DFT results

Task: estimate the HSE result for Cs2Rb2OAt2 in I4/mmm.
Answer: me* 0.31 mₑ